First-principles data

[PBEsol] Ba2TlVO6 (space group Fm-3m) (remark: doubtful: two programs disagree under PBEsol): lowest optical phonon at the zone centre (negative if imaginary) = -66.08 cm⁻¹
[vdW-DF3-opt2] ditantalum silicide (space group I4/mcm): computed band gap = 0.00 eV; vs measured: band gap = 0 eV (metallic, no gap)
[r2SCAN+D3(BJ)-ATM] TiPt2S2Se4 (space group P3m1), -0.5% biaxial strain in the (0001) plane: energy relative to the unstrained cell = 0.495 meV/atom, mean in-plane stress, positive in tension = -0.821 GPa
[PBE0] GeSiC2 (space group P-4m2), (001) plane strained biaxially by +2.4%: computed smallest direct gap = 3.380 eV